| crystal | space group | theory | B_0 [GPa] |
|---|---|---|---|
| monoclinic SnGe2O6 | C2/c, monoclinic | r²SCAN+rVV10 | 69 |
| Li3BiO4 | Pmn21 | DFT-r2SCAN | 62 |